According to r2SCAN+rVV10 with HSE06 band edges, PbFCl-type NdSF (001) covered by tetragonal BiOI (001) (remark: 4f levels left out) has a valence band offset Ev(BiOI) − Ev(NdSF) of -0.789 eV and a conduction band offset Ec(BiOI) − Ec(NdSF) of -0.832 eV.
At the r2SCAN+rVV10 level, the hexagonal MoSe2 (0001)/hexagonal perovskite Ba5Nb4O15 (0001) interface shows a W_sep of 0.385 J/m², a shortest interfacial contact distance of 3.42 angstrom and a potential step due to the interface dipole of 0.355 eV.
According to r2SCAN+rVV10 with HSE06 band edges, Pm-3m KMgF3(100) on F-43m GaP(100) has a valence band offset Ev(KMgF3) − Ev(GaP) of -4.76 eV and a conduction band offset Ec(KMgF3) − Ec(GaP) of 2.82 eV.
At the r2SCAN+rVV10 level, the cubic TiIr3 (100)/hexagonal CaP (10-10) interface (remark: this method failed a lab check: work of separation) shows a W_sep of 3.21 J/m².
According to r2SCAN+rVV10 with HSE06 band edges, tetragonal Ca4Sb2O (001) covered by cubic BaSe (100) has a valence band offset Ev(BaSe) − Ev(Ca4Sb2O) of -1.64 eV and a conduction band offset Ec(BaSe) − Ec(Ca4Sb2O) of -0.340 eV.
At the r2SCAN+rVV10 level, the orthorhombic ZnGeN2 (010)/hexagonal GaN (11-20) interface, coincidence cell 2 shows a W_sep of 4.11 J/m², a shortest interfacial contact distance of 1.89 angstrom and a potential step due to the interface dipole of 0.199 eV.
At the r2SCAN+rVV10 with HSE06 band edges level, 1L-CdI2/1L-PtTeSe shows a conduction band offset Ec(CdI2) − Ec(PtTeSe) of 0.920 eV.
According to HSE06+SOC, the interface of InAs with In0.5625Al0.4375As, strained to In0.75Al0.25As (001) has a conduction band offset Ec(In0.5625Al0.4375As) − Ec(InAs) of 0.581 eV, a valence band offset Ev(InAs) − Ev(In0.5625Al0.4375As) of 0.250 eV, a calculated Eg(InAs) of 0.316 eV and a calculated Eg(In0.5625Al0.4375As) of 1.15 eV.
At the DFT-r2SCAN level, a PtSi electrode on a-HfSiO4 (remark: a learned potential made the glass) shows an electrode work function (WF) after interface cleavage of 4.90 eV and an unrelaxed interfacial separation energy per unit area of 0.955 J/m².
At the r2SCAN+rVV10 level, Fm-3m CaO(100) on Cmcm InPO4(010) shows a W_sep of 0.587 J/m², a shortest interfacial contact distance of 2.29 angstrom and a potential step due to the interface dipole of -2.35 eV.
At the r2SCAN+rVV10 with HSE06 band edges level, I41/a ZrGeO4(001) on Cmc21 Ge2ON2(010) shows a valence band offset Ev(ZrGeO4) − Ev(Ge2ON2) of -1.58 eV and a conduction band offset Ec(ZrGeO4) − Ec(Ge2ON2) of -0.220 eV.
At the r2SCAN+rVV10 level, Cd2Sr2SbAsF2 (space group P4mm) shows a net magnetization of 0.0 Bohr magnetons per atom.
At the r2SCAN+rVV10 level, the hexagonal MoSe2 (0001)/tetragonal Ga2AsP (001) [zincblende (100)] interface shows a W_sep of 0.326 J/m², a shortest interfacial contact distance of 2.96 angstrom and a potential step due to the interface dipole of -0.247 eV.
According to r2SCAN+rVV10 with HSE06 band edges, P-3m1 CaO2H2(0001) on Cmcm BaPdS2(110) has a valence band offset Ev(CaO2H2) − Ev(BaPdS2) of -2.96 eV and a conduction band offset Ec(CaO2H2) − Ec(BaPdS2) of 1.98 eV.
According to r2SCAN+rVV10 with HSE06 band edges, cubic K2Se (110) covered by cubic Si (110) has a valence band offset Ev(Si) − Ev(K2Se) of 1.92 eV and a conduction band offset Ec(Si) − Ec(K2Se) of 0.0745 eV.
According to r2SCAN+rVV10 with HSE06 band edges, a Ru (0001) coating on SnO2-terminated cubic perovskite-structured BaSnO3 (001) has a φBn of -0.113 eV.